formula & symmetry & case & functional & work function Φ [eV] \\
\hline
LiTl$_2$TiCl$_6$ & P$\bar{3}$m1, no. 164 & (10$\bar{1}$0) facet, d$_{slab}$ = 17.8 Å & DFT-LDA & 4.25 \\